Simulation summary

1. amorphous InGaZnO4 (cooled at 270 K/ps), Zn atom (bonded to 4 O; 2.62 Å from the defect) at interstitial H (charge +1; as a hydroxyl; nearest metals Zn at 2.6 Å, Zn at 2.6 Å, Zn at 2.7 Å, In at 2.9 Å and Ga at 3.1 Å): r2SCAN (remark: not checked against measurements; a learned potential made the glass; without the cell's charged background, about 0.2 eV higher per unit of positive charge; with the core hole its sign may differ) Zn 1s binding energy shift in the initial-state approximation, relative to the Zn mean in the pristine film 0.50 eV, initial-state zinc 1s core-electron binding energy minus that of the same atom without the defect 0.15 eV